Calculated properties

According to PBE, InBN2 in Cm has a mean interatomic distance between boron and its 4 nearest neighbouring atoms of 1.707 Å.